DFT results

HSE06 ΔSCF run on amorphous HfO2 on amorphous InGaZn4O7, In atom (bonded to 5 O at 2.09 to 2.33 Å; 3.8 Å from the defect's centre; 4.1 Å into the amorphous InGaZn4O7 from the interface) at a Zn vacancy with added H (charge +2; spin moment 1 μB; 2.5 Å into the amorphous InGaZn4O7 from the interface) in a stack (remark: atoms' shifts narrowly missed their lab check; one small model of the interface; the mean of any spin-split line; includes a wider rearrangement of the stack; atoms move off their sites; the passivant doesn't stay bonded at the defect) finished: In 3d core-level shift (CLS) referenced to the same atom in the defect-free cell = -0.16 eV
PBEsol ΔSCF on HSE06 geometries run on amorphous HfO2/amorphous In2O3 heterostructure, In atom (bonded to 5 O at 2.08 to 2.21 Å and 1 N at 2.27 Å; bonded to the added N; 3.4 Å into the amorphous In2O3 from the interface) at an O vacancy with added N (charge +5; 1.6 Å into the amorphous In2O3 from the interface) in a stack (remark: atoms' shifts narrowly missed their lab check; one small model of the interface; includes a wider rearrangement of the stack; atoms move off their sites) finished: In 3d core-level shift (CLS) referenced to the same atom in the defect-free cell = 0.74 eV, initial-state term of ΔE_B(In 3d) relative to the same atom in the defect-free model = 0.79 eV, final-state contribution to the In 3d core-level shift relative to the same atom without the defect = -0.05 eV
LAK ΔSCF on r²SCAN geometries run on non-crystalline In-Ga oxide of metal composition In:Ga = 1:5, random atom, without defects (remark: not checked against measurements; a learned potential made the glass) finished: In 3d core-level shift (CLS) averaged over 16 sites and referenced to the mean In binding energy in the defect-free film = -0.01 eV, ΔBE(In 3d) relative to the In mean in the defect-free film (min of 16 sites) = -0.51 eV, In 3d core-level binding energy shift relative to the In average in the defect-free film (maximum over 16 sites) = 0.39 eV, In 3d ΔBE spread (1σ over 16 sites) = 0.26 eV, mean In 3d core-level binding-energy shift over the 5 sites bonded to 5 O (relative to the In mean in the defect-free film) = 0.13 eV, mean In 3d core-level binding-energy shift over the 11 sites bonded to 6 O (relative to the In mean in the defect-free film) = -0.07 eV
r²SCAN ΔSCF run on amorphous In-Ga-Zn-O (In:Ga:Zn = 1:3:2), In atom (neighbours O at 2.06, 2.11, 2.12, 2.15 and 2.29 Å; nearest metal Ga at 3.03 Å), defect-free, melt-quenched sample 6 (remark: not checked against measurements; a learned potential made the glass) finished: E_B(In 3d) − ⟨E_B(In 3d, defect-free film)⟩ = 0.51 eV
HSE06 ΔSCF on r²SCAN geometries run on non-crystalline In-Ga oxide of metal composition In:Ga = 3:1, In atom (neighbours O at 2.09, 2.14, 2.20, 2.28 and 2.51 Å; H at 1.86 Å; nearest metal In at 3.06 Å; 1.86 Å from the defect) at an O vacancy holding one H (charge +1; as H on metal; the missing O was bonded to 3 In and 1 Ga; nearest metals In at 2.0 Å, In at 2.4 Å, Ga at 2.5 Å, In at 2.6 Å and In at 2.8 Å) (remark: not checked against measurements; a learned potential made the glass; includes a lasting rearrangement of the glass; without the cell's charged background, about 0.2 eV higher per unit of positive charge) finished: E_B(In 3d) − ⟨E_B(In 3d, defect-free film)⟩ = -0.02 eV
r²SCAN ΔSCF run on amorphous In-Ga-Zn-O (In:Ga:Zn = 1:2:1), In atom (neighbours O at 2.16, 2.16, 2.19, 2.24, 2.32 and 2.50 Å; nearest metal Zn at 2.99 Å), defect-free, melt-quenched sample 7 (remark: not checked against measurements; a learned potential made the glass) finished: E_B(In 3d) − ⟨E_B(In 3d, defect-free film)⟩ = 0.60 eV
r²SCAN ΔSCF run on monoclinic HfO2 [P21/c], F on O's site next to In on Hf's site, charge -2, on the O site with 3 Hf at 2.04 to 2.14 Å, atom: In with 4 O at 2.13 to 2.70 Å, part of the defect (remark: such values missed their lab check, which had only other elements) finished: In 3d core-level shift with respect to In_Hf in the -1 charge state = -0.55 eV, initial-state contribution to the In 3d core-level shift relative to substitutional In on the Hf site in charge state -1 = -0.08 eV, final-state component of the In 3d CLS (vs. In_Hf with q = -1) = -0.47 eV
LAK ΔSCF on r²SCAN geometries run on amorphous In-Ga-Zn-O (In:Ga:Zn = 4:1:1), In atom (with a share of the trapped electrons; neighbours O at 2.17, 2.19, 2.19 and 2.27 Å; nearest metal In at 2.99 Å; 1.89 Å from the defect) at an O vacancy with one H 2.9 Å away (charge -1; as H on metal; the missing O was bonded to 3 In and 1 Zn; the metals nearest to the vacant site are In at 1.9 Å, In at 2.1 Å, Zn at 2.2 Å, In at 2.2 Å and In at 3.6 Å) (remark: not checked against measurements; a learned potential made the glass; it may ionize in a larger cell; metals trap two of the electrons, and in HSE06 such forms are almost never as stable as charge +1; without the cell's charged background, about 0.2 eV higher per unit of positive charge) finished: E_B(In 3d) − ⟨E_B(In 3d, defect-free film)⟩ = -0.59 eV